Computed values

Compound  Functional  Remark  Result
antimony-tellurium-selenium glass (40 at.% Sb, 15 at.% Te and 45 at.% Se)  r2SCAN+rVV10  a learned potential made the glass  mass per unit volume 5.383 g/cc; modulus of elasticity in tension 19.1 GPa; mean coordination number (MCN) 2.59; mean bond length ⟨d⟩ 2.713 Å; formation energy per atom (E_form) -0.141 eV atom⁻¹
Ge₃Te₅Se₂ glass  r2SCAN+rVV10  a learned potential made the glass  mass per unit volume 5.091 g/cc; modulus of elasticity in tension 19.1 GPa; mean coordination number (MCN) 2.61; mean bond length ⟨d⟩ 2.584 Å; formation energy per atom (E_form) -0.0121 eV atom⁻¹
amorphous Hf61Ti39 oxide  r2SCAN+rVV10  a learned potential made the glass  mass per unit volume 7.487 g/cc; modulus of elasticity in tension 146 GPa; average coordination number of the cations 6.13; mean bond length ⟨d⟩ 2.046 Å; formation energy per atom (E_form) -3.57 eV atom⁻¹
Hf-Nb-Bi-O glass (cation ratio Hf:Nb:Bi = 59:23:18)  r2SCAN+rVV10  a learned potential made the glass  mass per unit volume 7.899 g/cc; modulus of elasticity in tension 99.5 GPa; average coordination number of the cations 5.98; mean bond length ⟨d⟩ 2.105 Å; formation energy per atom (E_form) -3.13 eV atom⁻¹
germanium-tellurium-selenium glass (10 at.% Ge, 75 at.% Te and 15 at.% Se)  r2SCAN+rVV10  a learned potential made the glass  mass per unit volume 5.390 g/cc; modulus of elasticity in tension 17.7 GPa; mean coordination number (MCN) 2.34; mean bond length ⟨d⟩ 2.703 Å; formation energy per atom (E_form) 0.0618 eV atom⁻¹
Zn-Mg-Zr-O glass (cation ratio Zn:Mg:Zr = 74:15:11)  r2SCAN+rVV10  a learned potential made the glass  mass per unit volume 5.143 g/cc; modulus of elasticity in tension 99.4 GPa; average coordination number of the cations 4.40; mean bond length ⟨d⟩ 2.004 Å; formation energy per atom (E_form) -2.04 eV atom⁻¹
amorphous Ti56Bi44 oxide  r2SCAN+rVV10  a learned potential made the glass  mass per unit volume 6.482 g/cc; modulus of elasticity in tension 85.4 GPa; average coordination number of the cations 5.71; mean bond length ⟨d⟩ 2.124 Å; formation energy per atom (E_form) -2.54 eV atom⁻¹
amorphous Zn75Hf14In11 oxide  r2SCAN+rVV10  a learned potential made the glass  mass per unit volume 6.557 g/cc; modulus of elasticity in tension 107 GPa; average coordination number of the cations 4.60; mean bond length ⟨d⟩ 2.029 Å; formation energy per atom (E_form) -1.98 eV atom⁻¹
B₃₀.₂Si₁₂.₉O₂₈.₄N₂₈.₄ glass  r2SCAN+rVV10  a learned potential made the glass  mass per unit volume 2.196 g/cc; modulus of elasticity in tension 91.2 GPa; average coordination number of the cations 3.26; mean bond length ⟨d⟩ 1.518 Å; formation energy per atom (E_form) -1.73 eV atom⁻¹
Ti-Pb-O glass (cation ratio Ti:Pb = 74:26)  r2SCAN+rVV10  a learned potential made the glass  mass per unit volume 5.493 g/cc; modulus of elasticity in tension 91.5 GPa; average coordination number of the cations 5.85; mean bond length ⟨d⟩ 2.124 Å; formation energy per atom (E_form) -2.95 eV atom⁻¹
La-Ba-Zr-O glass (cation ratio La:Ba:Zr = 50:25:25)  r2SCAN+rVV10  a learned potential made the glass  mass per unit volume 5.754 g/cc; modulus of elasticity in tension 67.6 GPa; average coordination number of the cations 6.22; mean bond length ⟨d⟩ 2.448 Å; formation energy per atom (E_form) -3.54 eV atom⁻¹
Zn-Ge-In-O glass (cation ratio Zn:Ge:In = 55:30:15)  r2SCAN+rVV10  a learned potential made the glass  mass per unit volume 5.307 g/cc; modulus of elasticity in tension 83.3 GPa; average coordination number of the cations 4.45; mean bond length ⟨d⟩ 1.954 Å; formation energy per atom (E_form) -1.68 eV atom⁻¹
Hf-Ta-Nb-Zr-O glass (cation ratio Hf:Ta:Nb:Zr = 40:29:16:15)  r2SCAN+rVV10  a learned potential made the glass  mass per unit volume 7.350 g/cc; modulus of elasticity in tension 119 GPa; average coordination number of the cations 6.08; mean bond length ⟨d⟩ 2.049 Å; formation energy per atom (E_form) -3.34 eV atom⁻¹
Si-K-P-O glass (cation ratio Si:K:P = 50:26:24)  r2SCAN+rVV10  a learned potential made the glass  mass per unit volume 2.276 g/cc; modulus of elasticity in tension 34.9 GPa; average coordination number of the cations 4.70; mean bond length ⟨d⟩ 2.050 Å; formation energy per atom (E_form) -2.70 eV atom⁻¹
germanium-antimony-sulfur glass (15 at.% Ge, 22 at.% Sb and 63 at.% S)  a learned potential  -  density (d) 3.332 g/cc; number of atoms per unit volume 34.67 atoms/nm³; average CN 2.546
amorphous Hf55Al45 oxide  r2SCAN+rVV10  a learned potential made the glass  mass per unit volume 7.236 g/cc; modulus of elasticity in tension 163 GPa; average coordination number of the cations 5.65; mean bond length ⟨d⟩ 1.997 Å; formation energy per atom (E_form) -3.52 eV atom⁻¹